{"formula": "Hf segregant at the Σ11 (113)[1-10] STGB in fcc Cu", "case": "one solute atom per 0.85 nm²", "xc": "DFT-r2SCAN", "remark": "only its sign was checked against measurements", "Rice-Wang ΔW_sep per solute, no solute migration to a better surface site after cleavage (< 0 embrittling) [eV]": 0.57, "ΔW_sep (solute at its as-cleaved surface site) [J/m²]": 0.11}
{"formula": "Au impurity at the bcc-Mo Σ13(510)[001] STGB", "case": "one solute atom per 0.76 nm²", "xc": "DFT-r2SCAN", "remark": "only its sign was checked against measurements", "free-surface minus interface segregation energy per solute atom (Rice-Wang, negative = embrittling), with the most stable site on either fracture surface [eV]": -1.36, "change in work of separation per unit area (solute at its most stable site on either fracture surface) [J/m²]": -0.29}
{"formula": "Al on the Si site at the Pnma NiSi(010)/bilayer graphene coincidence interface", "case": "one solute atom per 1.13 nm², matched at 4:21 surface cells, rotated by 12.6°, graphene strained by 2.4% and 1%", "xc": "rev-vdW-DF2", "remark": "the same calculation in r2SCAN missed its lab check; an idealized interface, with no sites tried inside the graphene", "Rice-Wang change in cleavage work per impurity atom (negative when embrittling), impurity left on the NiSi side of the cleaved interface [eV]": -0.01}
{"formula": "Ti substituting for Al at the coincidence interface of Al-terminated θ-CuAl2(001) with Ti(0001)", "case": "one solute atom per 1.08 nm², matched at 3:15 surface cells, rotated by 15°, Ti strained by 0.1% and -3.6%", "xc": "DFT-r2SCAN", "remark": "this method missed its lab check; an idealized interface, with no sites tried inside the Ti; the partner has distorted; the host has moments that may be an artifact; the interface was relaxed in a higher electronic state; the conductor would break within itself first; the fracture surfaces are metastable", "Rice-Wang change in cleavage work per impurity atom (negative when embrittling), impurity left on the CuAl₂ side of the cleaved interface [eV]": 0.28, "change in ideal work of separation per unit area on solute segregation, solute remaining on the CuAl₂ surface [J/m²]": 0.04}